DFT results

Within WC, LiRhAl2 (space group Fm-3m) is found to have an electronic DOS in a window of about ±0.2 eV centered on the Fermi energy of 0.374 states/eV per atom and an average v_F of 8.130 10⁵ m/s.

Within DFT (LDA), MoP (space group P63/mmc) (+3% biaxial strain in the (10-10) plane, other dimensions held) is found to have an electronic DOS in a window of about ±0.2 eV centered on the Fermi energy of 0.469 states/eV per atom.

Within SevenNet-0 (machine-learned potential), HfZr2Ti3N6 (space group P3m1) is found to have a bulk modulus B of 268 GPa.

Within DFT-r2SCAN, RbMnO2 (space group P1) is found to have a net magnetization of 0.00 μB per atom.

MoWSe₄ (space group P-6m2, hexagonal) ((0001)-plane biaxial strain: -0.75%) was studied in PBE+D3(BJ), where its static k value equals 14.0.

Within BLYP, Ni₂NH (space group P-4m2, tetragonal) (under 16 GPa pressure) is found to have a volume of 8.1 Å³ per atom.

Within MACE-MPA-0+D3(BJ) (machine-learned potential), Zr₃HfO₈ (space group P-4m2, tetragonal) ((001)-plane biaxial strain: -1.5%) is found to have a strain energy E_s of 8.853 meV atom⁻¹ and an average of the two in-plane principal stresses (tension taken as positive) of -8.442 GPa.

Within DFT (LDA), Y₄LaN₅ (space group R-3m, rhombohedral) (remark: doubtful: the gap is so narrow that the bands may be crossed or inverted) is found to have a calculated band gap of 0.03 eV.